Simulation summary

Formula; Space group; Method; Calculated electronic band gap [eV]
TlO₃Br; R3m, #160; HSE12; 5.2